Simulation summary

Crystal & Case & Method & Remark & log₁₀ of the reaction probability per gas-surface collision at 300 °C, without blocking by the layer \\
\hline
Ru(acac)3* → Ru(acac)2* + acac* on H-precovered Ru(0001) (7.5 H/nm²) & 1.59 nm² cell, acac: acetylacetonate & harmonic transition-state theory on RPBE//rev-vdW-DF2 & any barrier to entering the layer is left out; DFT didn't follow the whole path; may be too fast, as any rise to the separated fragments isn't counted & -26.1 \\
the reaction Mo(C6H6)(CO)3* → Mo(C6H6)(CO)2* + CO* on Mo(110) precovered with 11.4 O per nm² & 1.75 nm² cell & harmonic transition-state theory on optB88-vdW//rev-vdW-DF2 & the same calculation in rev-vdW-DF2 missed its lab check on clean surfaces' barriers; the layer has a lower arrangement that the search missed; the layer rearranges into a higher form than its reference, and a lower one may exist & 0.0 \\